First-principles data

Compound & Space group & Case & Method & Result \\
\hline
CdCoSeTe & Cm, monoclinic & using the CdMnSeTe cell parameters & PBE & net magnetic moment 0.0 μB/atom \\
MnFePt6 & P4/mmm & +1.5% uniaxial strain along [110], other dimensions held & PET-OMat-S (machine-learned potential) & energy relative to the unstrained cell 3.101 meV/atom; uniaxial stress, positive in tension 4.340 GPa \\